## adsorbate-free cubic-phase TaN(100) with structural distortion, surface Ta atom (bonded to H and 5 N; 0.6 Å below the adsorbate-free surface's top heavy atom) beside intact adsorbed SiH(NMe2)3, surface concentration Γ = 0.65 nm⁻²
r²SCAN on r²SCAN+rVV10 geometries results
remark: the thin slab distorts; the surface is metastable, as it has a lower form
Bader charge of Ta (ground state): 1.67 e
Bader charge of Ta (with the core hole, counting its charge): 1.18 e